According to DFT-r2SCAN, tetragonal U6Ni (I4/mcm, no. 140) has a CIELAB lightness L* of 86, a CIE a* of 1, a b* value of 3 and a CIELAB chroma C* of 3. At the DFT-r2SCAN level, rhombohedral SrCa2YAu4 (R-3m, no. 166) shows a CIELAB lightness L* of 71, a CIE a* of 19, a b* value of 12 and a CIELAB chroma C* of 22. According to DFT-r2SCAN, monoclinic Sc2Nb3Si4 (P2_1/c, no. 14) has a CIELAB lightness L* of 75, a CIE a* of 1, a b* value of 1 and a CIELAB chroma C* of 2. At the DFT-r2SCAN level, hexagonal CrCoIr6 (P-6m2, no. 187) shows a CIELAB lightness L* of 85, a CIE a* of 0.00, a b* value of 0.00 and a CIELAB chroma C* of 0.00. According to DFT-r2SCAN, tetragonal YAsS (P4/nmm, no. 129) has a CIELAB lightness L* of 73, a CIE a* of 9, a b* value of 26 and a CIELAB chroma C* of 27. According to DFT-r2SCAN, Sr2Pt3GaSi4 (P-4m2) has a CIELAB lightness L* of 77, a CIE a* of 1, a b* value of 3 and a CIELAB chroma C* of 4. According to DFT-r2SCAN, La12InSi6 (Im-3) has a CIELAB lightness L* of 80, a CIE a* of -2, a b* value of 7 and a CIELAB chroma C* of 7. At the DFT-r2SCAN level, monoclinic Mg2Pd4Ga3 (C2/m, no. 12) shows a CIELAB lightness L* of 82, a CIE a* of 3, a b* value of 14 and a CIELAB chroma C* of 14. According to DFT-r2SCAN, tetragonal Ti3Rh2Ir (P4/mmm, no. 123) has a CIELAB lightness L* of 77, a CIE a* of 2, a b* value of 0.00 and a CIELAB chroma C* of 2. At the DFT-r2SCAN level, rhombohedral Zr2CoAl3 (R-3m, no. 166) shows a CIELAB lightness L* of 76, a CIE a* of 1, a b* value of 2 and a CIELAB chroma C* of 2. At the DFT-r2SCAN level, tetragonal MgRh2Sb (I4/mmm, no. 139) shows a CIELAB lightness L* of 73, a CIE a* of 4, a b* value of 0.00 and a CIELAB chroma C* of 4. At the DFT-r2SCAN level, orthorhombic ordered Hf0.5Zr2.5Al (Pbam, no. 55) shows a CIELAB lightness L* of 80, a CIE a* of -3, a b* value of -1 and a CIELAB chroma C* of 3.